Zr substituting for Y in cubic Laves phase YCo2 [Fd-3m] (1 in 8) was studied in PBEsol+DMFT, where its max. long-lived d moment (PM state) equals 0.391 μ_B and its max. instantaneous d moment equals 1.509 μ_B.

SrIrCoSi₂ [I4̄m2, tetragonal] was studied in PBEsol+DMFT, where its max. long-lived d moment (PM state) equals 0.101 μ_B, its max. instantaneous d moment equals 1.366 μ_B and its QP mass enhancement equals 1.140.

Within PBEsol+DMFT, V₄Co₃Os [Im3̄m, cubic] is found to have a max. long-lived d moment (PM state) of 0.897 μ_B, a max. instantaneous d moment of 1.907 μ_B and a QP mass enhancement of 2.318.

A neutral Ru vacancy in Ta2RuCo3 [P63/mmc] (36-atom cell) was studied in PBEsol+DMFT, where its max. long-lived d moment (PM state) equals 0.387 μ_B and its max. instantaneous d moment equals 1.521 μ_B.

CoTe [P4/nmm] was studied in PBEsol+DMFT, where its max. long-lived d moment (PM state) equals 0.238 μ_B and its max. instantaneous d moment equals 1.445 μ_B.

Within PBEsol+DMFT, Mn_Cu in LuCuAs₂ [P4/nmm, tetragonal] (1 out of 8) is found to have a max. long-lived d moment (PM state) of 3.728 μ_B and a max. instantaneous d moment of 3.850 μ_B.

Within PBEsol+DMFT, ScNi₂Cu₄ [I4/mmm, tetragonal] is found to have a max. long-lived d moment (PM state) of 0.096 μ_B, a max. instantaneous d moment of 0.991 μ_B and a QP mass enhancement of 1.272.

D022 VPt₃ [I4/mmm, tetragonal] was studied in PBEsol+DMFT, where its max. long-lived d moment (PM state) equals 0.647 μ_B and its max. instantaneous d moment equals 1.969 μ_B.

A neutral Ta vacancy (next to 12 Co and 4 Ta) in Ta3NbCo8 [P-4m2] (24-atom cell) was studied in PBEsol+DMFT, where its max. long-lived d moment (PM state) equals 0.343 μ_B and its max. instantaneous d moment equals 1.760 μ_B.

Within PBEsol+DMFT, Zr6MnSi2 [P-62m] is found to have a max. long-lived d moment (PM state) of 0.471 μ_B and a max. instantaneous d moment of 2.052 μ_B.

Within PBEsol+DMFT, Vac_W× (site 2 of 2) in NbW₄CrN₆ [P6̄m2, hexagonal] (periodic cell with 48 atoms) (remark: not the ground state) is found to have a max. long-lived d moment (PM state) of 2.663 μ_B and a max. instantaneous d moment of 3.083 μ_B.

A (001)-oriented film of Co₂Ag₂Cu (roughly 11 angstroms thick, using the ordered phase's crystallographic axes, outermost silver atoms replaced by nickel) was studied in PBEsol+DMFT, where its max. long-lived d moment (PM state) equals 1.517 μ_B, its max. instantaneous d moment equals 1.822 μ_B and its QP mass enhancement equals 4.505.